DFT results

r2SCAN meta-GGA gives IrInO4 (space group I41md) a N(E) within ~0.4 eV of EF of 0.520 states/eV per atom.

AM05 gives SrCuAl3 (space group Fmm2) a N(E) within ~0.4 eV of EF of 0.386 states/eV per atom.

WC predicts that Hf3Nb3Au2 (space group R32) has a N(E) within ~0.4 eV of EF of 0.708 states/eV per atom.

HSEsol predicts that Cu3InGa2Te6 (space group Cm) has a N(E) within ~0.4 eV of EF of 0.059 states/eV per atom and a ΔE_mix vs. R3m CuGaTe2 and R3m CuInTe2 of -0.620 meV/atom.

optB88-vdW gives Ga2Al4N5P (space group P3m1) (+1.5% biaxial strain in the (11-20) plane) a N(E) within ~0.4 eV of EF of 0.059 states/eV per atom.

optB86b-vdW predicts that GaSb (space group C2/m) has a N(E) within ~0.4 eV of EF of 0.068 states/eV per atom.

vdW-DF2 gives PdB2O4 (space group C2/c) a N(E) within ~0.4 eV of EF of 0.353 states/eV per atom.

LDA (VWN) predicts that SrGe2P2 (space group C2/m) has a N(E) within ~0.4 eV of EF of 0.098 states/eV per atom.